Calculated properties

According to r²SCAN+rVV10, In₂Ta₃S₆ (space group P-62m) has an average volume per atom of 21 Å³/atom.